Computed values

compound  symmetry  case  theory  remark  result
Mo  Im-3m  step along [001] on the (110) surface, unreconstructed, one layer high, from the vicinal (750) surface with terraces 13.3 Å wide  LDA on rescaled PBEsol geometries  such dipoles came out smaller than the few measured ones  step dipole moment per period (positive if it lowers the work function) 0.242 D
amorphous Si3N4 surface with 4.3 NH2 nm⁻² and 4.3 NH nm⁻²  -  reaction N-H* + SiH3Cl → N-SiH3* + HCl, at a gas pressure of 10 Pa, in a 1.16 nm² simulation cell  transition-state theory on r²SCAN+rVV10  this method missed its lab check on sticking probabilities; its edge-sharing tetrahedra may be unusually reactive; one patch of a glass that a learned potential made; the slab has a lower form  Arrhenius activation energy of the reaction from the adsorbed state (250 °C) 0.66 eV; log10 of the prefactor of the reaction from the adsorbed state in s⁻¹ (250 °C) 12.9; log10 of the rate constant of the reaction from the adsorbed state in s⁻¹ (250 °C) 6.5; log10 of the reaction probability per collision (250 °C) -3.6